| formula | symmetry | system | method | remark | result |
|---|---|---|---|---|---|
| MgZrIrAl | F-43m | - | DFT-r2SCAN | - | V/N 17 Å³ per atom |
| ZrSi4C5 | P3m1 | - | SevenNet-0 (machine-learned potential) | - | K_0 201 GPa |
| PtCu2 | C2/m | - | EAM (force field) | - | softest optical mode frequency at q = 0 (negative if unstable) 86.01 cm-1 |
| FrRbCuAgTe2 | C2/m | - | PET-MAD-S 1.6 (machine-learned potential) | - | transverse sound velocity v_t of the polycrystalline aggregate 1.559 km s⁻¹; Θ_D (elastic) 158.0 K |
| MnAu2Ga | Fm-3m | - | HISS | - | softest optical mode frequency at q = 0 (negative if unstable) 74.74 cm-1 |
| PtFe2Ni | R-3m | - | HSE03 | - | mean density of states in a window of roughly ±0.2 eV centred on E_F 0.734 states/eV per atom; spin polarization near E_F -64.83 %; maximum atom-resolved spin moment 3.447 μ_B |
| ZrTaSi | Fmmm | - | DFT-PBEsol | - | K_0 176 GPa |
| Ba2Li | I4/mcm | - | DFT (LDA) | - | V/N 44 Å³ per atom |
| Li2TiF6 | P-31m | - | DFT-PBEsol | without LO-TO splitting | ω_max(Γ) 591 cm-1 |
| Y2Ag3 | I4/mmm | - | GAM | - | softest optical mode frequency at q = 0 (negative if unstable) 82.03 cm-1 |
| Li2RbPSe3S | Cm | - | DFT-r2SCAN | - | formation energy per atom -1.0 eV atom⁻¹ |
| BeTe | P42/mnm | - | mBJ | - | median of the optical transition energies 5.736 eV |
| Cd3Zn2Se4Te | Cm | - | DFT-r2SCAN | without LO-TO splitting | ω_max(Γ) 211 cm-1 |
| LuO2 | Immm | - | DFT-PBEsol | without LO-TO splitting | ω_max(Γ) 885 cm-1 |
| CsKAuSb | P21/m | at 2 GPa | DFT-r2SCAN | - | V/N 35 Å³ per atom |
| RuAgCu2 | Pmm2 | - | r2SCAN+SOC | - | calculated energy band gap 0.0 eV |
| Pt3AuInSn | P3m1 | - | WC | doubtful: it includes the strain energy of another functional's geometry | formation energy per atom -0.3 eV atom⁻¹ |
| Nb2W2RuC5 | P3m1 | - | DFT-r2SCAN | - | intrinsic resistivity at 300 K 34 μΩ-cm |
| ordered Zr0.5Ti0.5MoSi2 | Pm | - | TM | doubtful: it includes the strain energy of another functional's geometry | formation energy per atom -0.7 eV atom⁻¹ |
| CoPd7 | I4/mmm | - | MACE-MPA-0 (machine-learned potential) | - | V/N 15 Å³ per atom |
| epsilon-InSe | - | +2.4% (0001) biaxial strain, out-of-plane dimension fixed | rev-vdW-DF2 | - | ΔE vs. the undeformed cell 7.739 meV/atom; average in-plane normal stress (+ tensile, − compressive) 1.687 GPa |
| MnRuNiGa | I-4m2 | - | DFT-HSE06 | - | mean density of states in a window of roughly ±0.4 eV centred on E_F 0.296 states/eV per atom; spin polarization near E_F 25.71 %; maximum atom-resolved spin moment 3.975 μ_B |
| W5Ru3 | Pm | - | TPSS | - | mean density of states in a window of roughly ±0.2 eV centred on E_F 0.840 states/eV per atom |
| AgAuO2 | Cmcm | on the lattice of NaAuO2 | DFT-PBEsol | - | mean density of states in a window of roughly ±0.2 eV centred on E_F 0.100 states/eV per atom |